[PBE] tetragonal CePd2P2 [#139]: density of states within about 0.2 eV of the Fermi level = 1.206 states/eV per atom, spin polarisation near the Fermi level = 61.25 %, largest spin moment on one atom = 0.469 μB